DFT results

Compound & Symmetry & Case & Functional & Remark & Result \\
\hline
non-crystalline In$_2$O$_3$ & - & O atom (neighbours In at 2.11 Å (which has 5 O), In at 2.15 Å (5 O), In at 2.27 Å (6 O), In at 2.36 Å (6 O)), defect-free, melt-quenched sample 1 & LAK ΔSCF on r2SCAN geometries & not checked against measurements; a learned potential made the glass & core-electron binding energy shift ΔCEBE of O 1s from the O mean in the defect-free film 0.09 eV \\
reconstructed, initially bare β-Ga$_2$O$_3$(010) surface with 0.7 HCl/nm² adsorbed & - & 1.37 nm^2 surface supercell & r2SCAN+rVV10 & a rebuilt layer, which a real surface needn't reach & E$_{VBM}$ − E$_{vac}$ for the upper half of the slab -7.37 eV; LUMO level of the upper half of the slab relative to vacuum -4.45 eV \\
D513 Ni2Al3(11-20) / 7.4 O atoms per nm² / D513 Ni2Al3(11-20) junction & - & stacking from bottom to top, close-packed rows parallel & r2SCAN & an idealized interface; a lower structure may exist & mean net Bader charge on interlayer O -1.79 e; minimum O-Al internuclear distance 1.77 angstrom; minimum O-Ni internuclear distance 3.04 angstrom \\
atomic chlorine adsorbed on the GaN(10-10) surface with one NH$_2$ on each topmost Ga atom and one H on each topmost N atom & - & 1.01 adsorbates per nm² & rev-vdW-DF2//r2SCAN+rVV10 & not checked against measurements & adsorption energy (negative if bound) -1.62 eV; adsorption energy per half Cl$_2$ molecule consumed, free Cl$_2$ as reference -0.20 eV \\
non-crystalline In–Ga–Zn oxide with [In]:[Ga]:[Zn] = 3:1:1 & - & O atom (bonded to 2 In and 2 Zn; 2.69 Å from the defect) at an O vacancy (charge +2; the missing O was bonded to 1 In and 3 Zn; nearest metals Zn at 2.2 Å, Zn at 2.6 Å, In at 2.7 Å, Zn at 2.7 Å and Zn at 3.3 Å) & LAK on r2SCAN geometries & such values missed their lab check; a learned potential made the glass & ¹⁷O QCC (C_Q) 4.79 MHz \\
2L MoSe$_2$ (R-type, AbA BcB → AbA CaC sliding) & - & compressive normal stress of 1 GPa across the layers, letters run bottom to top, capital letters denote anions & rev-vdW-DF2 & the same calculation in r2SCAN+rVV10 missed its lab check; sensitive to the choice of valence shells & Frenkel–Kontorova width of a shear-type domain wall 3.14 nm \\
4H-SiC & P63mc & Fe on Si's site, 4H polytype, charge -1, spin 5/2, on the hexagonal site of Si, about C3v symmetry, nucleus: C with 4 Si at 1.87 to 1.89 Å, 4.77 Å from the atom with the most spin, mean of 6 alike & HSE06 & - & smallest-magnitude principal value of the ¹³C hyperfine tensor 1.25 MHz; intermediate-magnitude principal value of the ¹³C hyperfine tensor 1.27 MHz; largest-magnitude principal component of the carbon-13 HFC tensor 2.66 MHz; core polarisation term of the ¹³C isotropic HFCC -0.31 MHz \\
O$_2$ on fluorinated rutile TiO$_2$(110) (5.2 terminal F and 5.2 bridging F per nm²) & - & molecular adsorption, coverage 0.87 nm⁻² & ωB97M-V//r2SCAN+rVV10 & not checked against measurements; depends on the slab's thickness; the surface is metastable, as it has a lower form & adsorption energy (negative if bound) -0.11 eV \\